* triclinic LuWO4Cl [P-1]: DD-r2SCANH calculated widest gap near the Fermi level 5.895 eV, calculated gap between filled and empty levels 5.895 eV
* trigonal Ba3Mn2WO9 [P-3m1], Mn-site Pt (Pt_{Mn}), 1 in 4: hybrid DFT (HSE06) calculated widest gap near the Fermi level 0.753 eV, calculated gap between filled and empty levels 0.753 eV, net spin moment of the cell 13 μB, largest spin moment on one atom 4.208 μB
* orthorhombic ordered Hf0.75Zr0.25O2 [Amm2]: DFT (PBEsol) calculated widest gap near the Fermi level 4.355 eV, calculated gap between filled and empty levels 4.355 eV
* tetragonal hafnium(IV) oxide [P42/nmc], Hf-site vanadium, 25% V: hybrid DFT (HSE06) calculated widest gap near the Fermi level 2.663 eV, calculated gap between filled and empty levels 2.663 eV, net spin moment of the cell 1 μB, largest spin moment on one atom 0.815 μB [experiment: undoped HfO2 (phase not stated): band gap 5.8 eV (approximate value)]
* orthorhombic HfTiSi2O8 [Immm]: LC-ωPBE calculated widest gap near the Fermi level 8.611 eV, calculated gap between filled and empty levels 8.611 eV
* orthorhombic silver sesquioxide [Fdd2]: DFT (LDA) calculated widest gap near the Fermi level 0.366 eV, calculated gap between filled and empty levels 0.366 eV
* hexagonal Hf2N2Se [P63/mmc]: hybrid DFT (HSE06) calculated widest gap near the Fermi level 1.463 eV, calculated gap between filled and empty levels 1.463 eV
* tetragonal AuGaSe2 [P42/m], neutral Se-site vacancy (V_{Se}), 32-atom cell: DFT (PBEsol) calculated widest gap near the Fermi level 1.823 eV, calculated gap between filled and empty levels 1.823 eV
* B2AsP [P-4m2], neutral As vacancy, 32-atom cell: DFT (LDA) calculated widest gap near the Fermi level 0.833 eV, calculated gap between filled and empty levels 0.000 eV
* monoclinic Ga2B5N6As [Cm]: hybrid DFT (HSE06) calculated widest gap near the Fermi level 1.156 eV, calculated gap between filled and empty levels 1.156 eV
* monoclinic InGa3P3As [Cm]: DFT (PBEsol) (remark: doubtful: it relaxed to a cell whose proportions differ from the given one's by over 8%) calculated widest gap near the Fermi level 0.981 eV, calculated gap between filled and empty levels 0.981 eV
* monoclinic In3Ga3Al2P8 [Pm], Ga-site Hg (Hg_{Ga}) (site 1 of 3), 1 in 6: hybrid DFT (HSE06) calculated widest gap near the Fermi level 1.508 eV, calculated gap between filled and empty levels 0.000 eV